Calculated properties

Fe2Co5Ni2Pd3 [C2/m, monoclinic]
functional: HSE
remark: doubtful: the cells may be in different spin or electronic states, so their differences needn't come from the stated change
electronic density of states near the Fermi level (within about 0.4 eV): 0.373 states/eV per atom
spin polarisation in the vicinity of the Fermi level: -46.90 %

MnAl2Ge [Cmcm], (001) surface, 7.9 Å film
functional: PBEsol+DMFT
maximum PM-phase persistent d-shell moment: 0.732 μB
largest instantaneous d-electron local moment: 2.040 μB
quasiparticle mass renormalization: 1.952

Ga2SnTe [I-42d, tetragonal], (110) surface plane, 13.1 Å thick film
functional: LDA
remark: doubtful: it includes the strain energy of another functional's geometry
surface energy per unit area: 0.6 J/m^2

Hf4Zr2FeAs2 [Amm2, orthorhombic]
functional: GGA-PBEsol
ΔEf: -0.7 eV atom⁻¹

Sc4Pt2PdAg [R-3m, rhombohedral], neutral vacant Ag site (Va_Ag), simulation box of 32 atoms
functional: BEEF-vdW
electronic density of states near the Fermi level (within about 0.4 eV): 0.784 states/eV per atom

HfMoAs [P31m], Ge substituting for As (9-fold site), 1 in 9
functional: GGA-PBEsol
electronic density of states near the Fermi level (within about 0.4 eV): 0.536 states/eV per atom

V5S4 [I4/m, tetragonal], Ni-on-vanadium substitution (Ni_V) (7-fold site), site fraction 1/15
functional: GGA-PBEsol
energy of substitution: 1.3 eV

Ti3Mo2Co [P4/mmm, tetragonal]
functional: optB88-vdW
electronic density of states near the Fermi level (within about 0.4 eV): 1.126 states/eV per atom
spin polarisation in the vicinity of the Fermi level: -0.74 %
maximum atom-resolved spin moment: 0.365 μB

Ge2Bi2S5 [P-3m1], sheet, 1 layer
functional: mTASK
valence band maximum below the vacuum level: 5.6 eV

ScTiSnN [P63mc, hexagonal], (11-20) surface plane, 7.9 Å thick film
functional: GGA-PBEsol
surface energy per unit area: 1.6 J/m^2

Bi2Sb2Se3Te3, neutral Bi on the Te site (Bi_Te) (3-fold site) in a sheet, supercell size: 20 atoms, reference: pure elements
functional: HSE
remark: doubtful: the cells may differ in a second way, such as a distortion that only some of them made, so their differences needn't come from the stated change
ΔEf: 1.0 eV

CsRbK2Pt2Te4 [C2]
functional: GGA-PBEsol
theoretical energy band gap: 0.9 eV